DFT results

## NaPbCu2Cl6 (No. 1)
HSE06 hybrid DFT results
calculated smallest direct gap: 0.30 eV

## LiSr2InB4O10 (No. 14)
HSE06 hybrid DFT results
calculated smallest direct gap: 5.87 eV
calculated energy gap including spin-orbit interaction: 5.86 eV